| compound | functional | remark | result |
|---|---|---|---|
| Ti on Te's site in free-standing monolayer 2H-MoTe2 | r2SCAN+rVV10 | - | charge state with the lowest formation energy at midgap E_F 0.00 e |
| In on W's site in free-standing monolayer 2H-WS2 | rev-vdW-DF2 | - | charge state with the lowest formation energy at midgap E_F 0.00 e |
| Co_N defect in a freestanding h-BN monolayer | rev-vdW-DF2 | - | charge state with the lowest formation energy at midgap E_F 0.00 e |
| carbon adatom on a free-standing trigonal-prismatic (2H) MoSe2 monolayer | r2SCAN+rVV10 | a further charge may be stable | charge state with the lowest formation energy at midgap E_F 0.00 e |
| W substitutional at the Se site of freestanding single-layer 2H-WSe2 | dielectric-dependent range-separated hybrid r2SCAN | - | charge state with the lowest formation energy at midgap E_F 0.00 e; most positive stable charge state 1 e; lower limit of the stable charge-state range -1 e |
| C substitutional at the S site of freestanding single-layer 2H-MoS2 | rev-vdW-DF2 | - | charge state with the lowest formation energy at midgap E_F 0.00 e |
| O substituting for S in free-standing monolayer 1T-SnS2 | rev-vdW-DF2 | - | charge state with the lowest formation energy at midgap E_F 0.00 e |
| Hf adsorbed on free-standing single-layer InSe | rev-vdW-DF2 | - | charge state with the lowest formation energy at midgap E_F 0.00 e |